First-principles data

formula & case & functional & remark & transition-state energy relative to the gas-phase reactant [eV] & change in transition-state energy from the clean surface, with both energies relative to the gas [eV] \\
\hline
MoO2Br2(ads) → MoOBr2(ads) + O(ads) on Mo(321) at a CO precoverage of 7.2 nm⁻² & cell cross-section 1.11 nm^2 & RPBE//rev-vdW-DF2 & the layer rearranges into a higher form than its reference, and a lower one may exist & -1.79 & 2.40 \\